compound; space group; method; remark; result
TiCoGe; P-62m; DFT-r2SCAN; has imaginary modes; "most imaginary phonon frequency -24 cm-1; highest phonon frequency 333 cm-1"
SrYCuS3; Cmcm; DFT-r2SCAN; has imaginary modes; "most imaginary phonon frequency -26 cm-1; highest phonon frequency 321 cm-1; highest longitudinal phonon frequency at gamma 321 cm-1"
Zr4Rh2N; Fd-3m; DFT-r2SCAN; has imaginary modes; "most imaginary phonon frequency -27 cm-1; highest phonon frequency 478 cm-1"
BaSrCrO4; P2_1/m; r2SCAN+U; has imaginary modes; "most imaginary phonon frequency -62 cm-1; highest phonon frequency 806 cm-1; highest longitudinal phonon frequency at gamma 804 cm-1"